Relaxed structures from a DFT study of Y on Hf's site in HfSiO4 (I41/amd)

They can include metastable forms and reference structures, such as a clean host or a free molecule. Learned potentials proposed many of the starting structures, and made any amorphous part.

A periodic cell (Hf29O120Si30Y, net moment 1 μB), relaxed in HSE06:
180
Lattice="9.8718 3.2906 8.9562 3.2906 -9.8718 -8.9562 -3.2906 9.8718 -8.9562" pbc="T T T"
O 0.007 0.376 -16.658
Si 0.003 1.605 -15.63
O 1.227 -1.69 -15.244
O 1.219 1.628 -14.556
Hf 3.296 1.652 -14.176
O 3.27 -0.437 -13.752
O 0.002 3.712 -13.081
Si 3.36 -1.66 -12.707
Hf 0.001 1.633 -12.671
O 2.056 -4.993 -12.343
O 2.083 1.656 -12.26
O 4.507 1.652 -12.27
O 2.123 -1.726 -11.609
O 4.538 -1.564 -11.614
Si 3.254 -4.891 -11.288
Si 3.297 1.682 -11.197
Hf -0.003 4.933 -11.184
O 0.014 0.418 -10.775
O 6.592 0.433 -10.775
O 0.002 2.845 -10.77
O 6.579 2.853 -10.783
O 3.084 -3.477 -10.446
O 3.282 0.469 -10.117
O 3.292 2.877 -10.111
O 3.308 -5.883 -10.044
Y 3.292 -8.214 -9.712
Hf 3.318 -1.527 -9.67
Si 0.004 1.633 -9.698
Si 6.584 1.647 -9.7
Hf 3.279 4.952 -9.708
O 1.224 -1.622 -9.295
O 5.369 -1.643 -9.279
O -1.218 4.928 -9.291
O 1.204 4.939 -9.295
O 5.304 4.941 -9.261
O 5.34 -4.889 -8.612
O 1.217 1.637 -8.623
O 5.364 1.645 -8.631
O 7.786 1.638 -8.612
O -1.202 8.22 -8.617
Si 6.587 -1.647 -8.206
Hf 3.293 1.68 -8.189
Si -0.006 4.936 -8.222
Si 6.532 4.937 -8.207
Hf 3.281 -5.005 -8.082
O 3.299 -2.872 -7.853
O 3.3 -0.433 -7.782
O 3.276 3.734 -7.788
O 3.27 6.16 -7.79
O 3.289 -6.997 -7.674
O -0.001 3.72 -7.156
O 6.59 -2.857 -7.131
O 6.575 -0.435 -7.132
O 6.561 3.725 -7.124
O 0.002 6.145 -7.143
O 6.573 6.145 -7.121
Hf 6.592 -4.933 -6.71
Si 3.294 -1.677 -6.733
Hf -0.001 1.634 -6.724
Hf 6.589 1.647 -6.715
Si 3.287 4.949 -6.716
Hf -0.001 8.229 -6.729
O 2.076 -4.926 -6.256
O 4.505 -4.927 -6.258
O 2.087 1.648 -6.304
O 8.659 1.623 -6.278
O 4.506 1.652 -6.309
O 2.077 8.241 -6.297
O 4.501 8.218 -6.304
O 2.083 -1.68 -5.661
O 4.503 -1.685 -5.657
O 8.65 -1.643 -5.645
O 2.077 4.934 -5.644
O 4.499 4.949 -5.64
O 8.661 4.906 -5.597
Hf -0.005 4.915 -5.274
Si 3.292 -4.941 -5.181
Hf 6.575 -1.646 -5.227
Si 3.299 1.646 -5.223
Si 9.884 1.622 -5.22
Hf 6.581 4.929 -5.221
Si 3.292 8.229 -5.225
O 0.008 2.852 -4.861
O 6.587 -6.145 -4.804
O 6.591 -3.723 -4.81
O 0.005 0.425 -4.834
O 6.568 0.429 -4.807
O 6.579 2.852 -4.804
O 0.046 6.998 -4.809
O 6.584 7.004 -4.809
O 9.833 -3.723 -4.166
O 3.31 0.422 -4.165
O 3.32 2.863 -4.156
O 3.313 9.441 -4.15
O 3.29 -3.727 -4.119
O 9.872 0.416 -4.133
O 9.914 2.826 -4.124
O 3.283 7.017 -4.147
Si 0.003 1.649 -3.766
Si 6.586 -4.931 -3.729
Hf 9.846 -1.664 -3.747
Hf 3.287 -1.644 -3.732
Si 6.57 1.64 -3.731
Hf 3.293 4.932 -3.736
Si 6.586 8.213 -3.733
O 1.213 -1.667 -3.331
O 5.365 -1.646 -3.321
O 7.784 -1.641 -3.318
O 1.203 4.939 -3.349
O 5.366 4.935 -3.314
O 7.793 4.92 -3.301
O 1.253 1.674 -2.751
O 5.366 -4.932 -2.661
O 7.793 1.638 -2.661
O 5.373 8.2 -2.659
O 7.798 8.203 -2.66
O 7.791 -4.929 -2.65
O 5.37 1.643 -2.648
Hf 9.88 -4.936 -2.234
Si 6.573 -1.641 -2.241
Hf 3.282 1.649 -2.232
Hf 9.837 1.625 -2.233
Si 6.576 4.924 -2.235
Hf 3.314 8.232 -2.242
O 3.288 -2.858 -1.816
O 9.874 -2.851 -1.828
O 3.295 -0.437 -1.832
O 9.89 -0.439 -1.816
O 3.278 3.737 -1.825
O 3.256 6.154 -1.821
O 6.57 -2.848 -1.163
O 6.588 -0.432 -1.164
O 6.579 3.714 -1.158
O 6.573 6.132 -1.157
O 6.584 10.24 -1.188
Si 9.887 -1.651 -0.738
Si 3.291 -1.641 -0.748
Hf 6.589 1.641 -0.742
Si 3.263 4.943 -0.741
Hf 6.579 8.207 -0.746
O 10.987 -4.926 -0.353
O 2.177 1.658 -0.35
O 4.567 1.644 -0.301
O 8.675 1.632 -0.338
O 4.498 8.218 -0.335
O 8.668 -1.655 0.332
O 4.505 -1.634 0.33
O 4.482 4.93 0.33
O 8.66 4.921 0.329
O 11.095 -1.632 0.354
Hf 6.583 -1.641 0.744
Si 9.886 1.64 0.742
Hf 6.576 4.926 0.745
Hf 6.582 11.517 0.736
Si 3.34 1.648 0.753
O 6.566 9.43 1.149
O 6.607 0.428 1.168
O 6.6 2.854 1.168
O 6.566 7.003 1.16
O 3.309 0.438 1.838
O 9.878 0.427 1.817
O 9.877 2.849 1.817
O 3.301 2.861 1.835
Hf 9.859 -1.651 2.248
Si 6.592 1.641 2.242
Si 6.568 8.224 2.227
O 5.368 4.924 2.643
O 7.789 4.935 2.651
O 5.377 1.635 3.316
O 7.802 1.644 3.318
O 7.784 8.226 3.291
Hf 9.874 1.639 3.729
Si 6.577 4.929 3.728
O 9.864 -0.446 4.147
O 6.567 3.715 4.799
Hf 6.593 1.648 5.225
O 8.667 1.626 5.632
O 8.622 4.972 6.203
Si 9.877 1.597 6.714
O 9.877 2.764 7.814

A periodic cell (Hf29O120Si30Y, charge -1), relaxed in HSE06:
180
Lattice="9.8718 3.2906 8.9562 3.2906 -9.8718 -8.9562 -3.2906 9.8718 -8.9562" pbc="T T T"
O -0.002 0.388 -16.65
Si -0.001 1.647 -15.649
O 1.218 -1.669 -15.247
O 1.215 1.647 -14.568
Hf 3.29 1.65 -14.182
O 3.289 -0.426 -13.771
O -0.001 3.729 -13.106
Si 3.293 -1.633 -12.691
Hf -0.001 1.647 -12.688
O 2.078 -4.91 -12.283
O 2.079 1.65 -12.266
O 4.501 1.647 -12.275
O 2.078 -1.62 -11.619
O 4.507 -1.618 -11.619
Si 3.288 -4.877 -11.198
Si 3.292 1.655 -11.196
Hf -0.009 4.938 -11.201
O -0.001 0.434 -10.78
O 6.586 0.432 -10.78
O -0.001 2.859 -10.78
O 6.571 2.85 -10.79
O 3.287 -6.037 -10.095
O 3.291 -3.647 -10.146
O 3.294 0.448 -10.115
O 3.284 2.865 -10.12
Y 3.289 -8.225 -9.704
Hf 3.293 -1.624 -9.699
Si -0.001 1.647 -9.704
Si 6.58 1.646 -9.705
Hf 3.269 4.941 -9.71
O 1.217 -1.639 -9.289
O 5.37 -1.636 -9.288
O -1.22 4.932 -9.289
O 1.197 4.942 -9.294
O 5.292 4.938 -9.262
O 5.376 -4.925 -8.62
O 1.211 1.646 -8.629
O 7.784 1.636 -8.62
O 5.365 1.651 -8.632
O -1.205 8.218 -8.619
Hf 3.289 -4.943 -8.216
Si 6.58 -1.644 -8.211
Hf 3.29 1.654 -8.208
Si -0.01 4.94 -8.213
Si 6.522 4.936 -8.211
O 3.291 -2.851 -7.799
O 3.293 -0.425 -7.789
O 3.265 3.726 -7.79
O 3.263 6.155 -7.79
O 3.29 -6.967 -7.694
O 6.586 -2.855 -7.134
O 6.574 -0.433 -7.134
O -0.005 3.726 -7.143
O 6.555 3.726 -7.126
O -0.001 6.149 -7.134
O 6.558 6.146 -7.128
Hf 6.577 -4.935 -6.719
Si 3.292 -1.645 -6.72
Hf -0.001 1.647 -6.721
Hf 6.583 1.647 -6.719
Si 3.278 4.94 -6.718
Hf -0.004 8.232 -6.717
O 2.071 -4.91 -6.291
O 4.509 -4.908 -6.29
O 2.082 1.646 -6.303
O 4.503 1.65 -6.312
O 8.651 1.62 -6.29
O 2.078 8.233 -6.303
O 4.501 8.222 -6.303
O 4.504 -1.652 -5.643
O 2.081 -1.644 -5.644
O 8.656 -1.636 -5.643
O 2.071 4.937 -5.638
O 4.493 4.945 -5.645
O 8.655 4.937 -5.611
Si 3.289 -4.928 -5.226
Hf 6.58 -1.644 -5.226
Si 3.296 1.647 -5.227
Si 9.871 1.64 -5.226
Hf -0.004 4.938 -5.227
Hf 6.579 4.934 -5.226
Si 3.289 8.228 -5.226
O 6.58 -6.143 -4.809
O 6.588 -3.72 -4.81
O -0.001 0.431 -4.841
O 6.572 0.432 -4.81
O -0.002 2.862 -4.841
O 6.58 2.855 -4.809
O 0.006 7.024 -4.808
O 6.58 7.009 -4.815
O 9.844 -3.715 -4.163
O 3.316 0.427 -4.163
O 3.314 2.865 -4.162
O 3.284 7.016 -4.15
O 3.295 9.439 -4.15
O 3.286 -3.721 -4.141
O 9.873 0.433 -4.141
O 9.87 2.854 -4.15
Si -0.001 1.647 -3.76
Si 6.581 -4.931 -3.733
Hf 3.289 -1.641 -3.734
Hf 9.871 -1.647 -3.734
Si 6.579 1.643 -3.733
Hf 3.285 4.934 -3.736
Si 6.577 8.217 -3.735
O 1.21 -1.669 -3.327
O 5.369 -1.65 -3.319
O 7.79 -1.638 -3.319
O 5.368 4.937 -3.319
O 7.791 4.934 -3.309
O 1.208 4.959 -3.325
O 1.257 1.646 -2.758
O 5.361 -4.931 -2.664
O 7.787 -4.932 -2.654
O 5.373 1.644 -2.654
O 7.799 1.643 -2.664
O 5.362 8.201 -2.662
O 7.791 8.203 -2.663
Hf 9.879 -4.935 -2.237
Si 6.58 -1.644 -2.242
Hf 3.281 1.647 -2.237
Hf 9.878 1.646 -2.245
Si 6.577 4.929 -2.24
Hf 3.289 8.228 -2.242
O 3.285 -2.859 -1.821
O 9.86 -2.848 -1.833
O 3.3 -0.44 -1.833
O 9.875 -0.429 -1.821
O 3.299 3.733 -1.834
O 3.284 6.152 -1.824
O 6.572 -2.854 -1.165
O 6.588 -0.435 -1.165
O 6.585 3.718 -1.164
O 6.575 6.135 -1.159
O 6.579 10.231 -1.19
Hf 6.6 1.643 -0.753
Si 3.29 -1.644 -0.747
Si 9.87 -1.644 -0.747
Si 3.289 4.938 -0.749
Hf 6.576 8.208 -0.743
O 10.973 -4.937 -0.358
O 2.187 1.649 -0.358
O 4.577 1.645 -0.306
O 8.672 1.642 -0.337
O 4.499 8.22 -0.332
O 4.504 -1.638 0.327
O 8.656 -1.65 0.327
O 11.074 -1.635 0.337
O 4.504 4.933 0.324
O 8.658 4.937 0.327
Hf 6.58 -1.644 0.746
Si 3.347 1.648 0.745
Si 9.879 1.644 0.743
Hf 6.579 4.93 0.748
Hf 6.58 11.526 0.74
O 6.606 0.429 1.166
O 6.604 2.858 1.166
O 6.576 7.009 1.168
O 6.578 9.434 1.157
O 3.311 0.438 1.829
O 9.871 0.435 1.823
O 3.314 2.858 1.83
O 9.874 2.857 1.813
Hf 9.873 -1.648 2.239
Si 6.591 1.643 2.238
Si 6.577 8.229 2.237
O 5.366 4.934 2.645
O 7.788 4.938 2.653
O 5.376 1.639 3.312
O 7.798 1.647 3.318
O 7.789 8.227 3.312
Hf 9.874 1.645 3.729
Si 6.573 4.937 3.729
O 9.863 -0.44 4.148
O 6.555 3.718 4.795
Hf 6.584 1.649 5.221
O 8.662 1.625 5.631
O 8.612 4.938 6.198
Si 9.872 1.589 6.714
O 9.873 2.749 7.817
